PBEsol gives KLaYMnO5 [Imm2] (remark: doubtful: the cell and its end members may not have kept one structure) an E<sub>mix</sub> (ref. KY<sub>2</sub>MnO<sub>5</sub> and KLa<sub>2</sub>MnO<sub>5</sub>, both Immm) of 10.86 meV atom⁻¹.